DFT results

Task: estimate the r2SCAN+rVV10 with HSE06 band edges result for β-Mg2V2O7 (001) deposited on trigonal BaMg2As2 (0001).
Answer: valence band lineup (Mg2V2O7 measured from BaMg2As2) -3.51 eV and conduction band lineup (Mg2V2O7 measured from BaMg2As2) -0.860 eV

Task: estimate the r2SCAN+rVV10 with HSE06 band edges result for Pm-3m VIr3(110) on R-3 TiNb3O6(10-11) (remark: this method failed a lab check: a barrier's change between two metals on one substrate).
Answer: n-type Schottky barrier height 0.850 eV and p-type Schottky barrier height 0.499 eV